We ran r²SCAN ΔSCF on a Zn–Sn defect pair (ZnGa–SnGa) in InGaZnO4 (#10) (Ga and Zn ordered in rows, charge 0, atom: Zn with 5 O at 1.97 to 2.38 Å, part of the defect) (remark: such values missed their lab check, which had only other elements) and found that its core-level Zn 2p binding-energy shift (relative to the perfect crystal) is -0.05 eV, its initial-state part of the Zn 2p shift (relative to the perfect crystal) is -0.04 eV and its final-state (screening) part of the Zn 2p shift (relative to the perfect crystal) is -0.01 eV.